First-principles data

KCuFe2Se4 (space group P2)
functional: r²SCAN+rVV10
density: 4.27 g/cm³
energy above competing phases: 17 meV/atom
cohesive energy: 3.83 eV/atom

Cu2BaO4 (space group Fmmm, no. 69)
functional: DFT (r2SCAN)
density: 4.98 g/cm³
energy above competing phases: 5 meV/atom
cohesive energy: 4.47 eV/atom

FeCa4O5 (space group C2/m, no. 12)
functional: r²SCAN+U
density: 3.79 g/cm³
energy above competing phases: 38 meV/atom

Rh3Tb2Si (space group R-3m, no. 166)
functional: DFT (r2SCAN)
density: 10.53 g/cm³
states at Fermi level: 0.478 per eV per atom

Y4AsP3 (space group R-3m, no. 166)
functional: DFT (r2SCAN)
density: 4.65 g/cm³
energy above competing phases: 2 meV/atom
cohesive energy: 5.54 eV/atom
states at Fermi level: 0.08 per eV per atom

Eu2Si (space group Pnma)
functional: DFT (PBE)
density: 6.35 g/cm³
energy above competing phases: -1 meV/atom
cohesive energy: 3.29 eV/atom
states at Fermi level: 0.46 per eV per atom

FeCl2 (space group R-3m)
functional: r²SCAN+rVV10
density: 3.32 g/cm³
energy above competing phases: -96 meV/atom
cohesive energy: 3.66 eV/atom
experiment: density = 3.16 g/cm³ (lawrencite, specific gravity), cohesive energy = 234 kcal/mol (298 K)

LiY(BH4)4 (space group P-42m)
functional: r²SCAN+rVV10
density: 1.24 g/cm³
energy above competing phases: 15 meV/atom
cohesive energy: 3.44 eV/atom

antiperovskite SnSc3C
functional: DFT (r2SCAN)
density: 4.77 g/cm³
cohesive energy: 5.49 eV/atom
states at Fermi level: 0.507 per eV per atom

YCu3Al4O12 (space group Ia-3)
functional: DFT (r2SCAN)
density: 4.51 g/cm³
energy above competing phases: 362 meV/atom
cohesive energy: 5.25 eV/atom

Ba2Ge (space group Fm-3m)
functional: DFT (PBE)
density: 4.46 g/cm³
energy above competing phases: 46 meV/atom
cohesive energy: 2.97 eV/atom
states at Fermi level: 0.22 per eV per atom

VZrRbF7 (space group Cmcm, no. 63)
functional: r²SCAN+U
density: 3.95 g/cm³
energy above competing phases: 23 meV/atom